[MS2] Au2CdGeSeSTe2 [Cm] (remark: doubtful: the gap is so narrow that the bands may be crossed or inverted): computed minimum direct band gap = 0.141 eV
[r2SCAN meta-GGA] MgCdMo2N4 [P-3m1], on the lattice of MgZnMo2N4: computed minimum direct band gap = 1.754 eV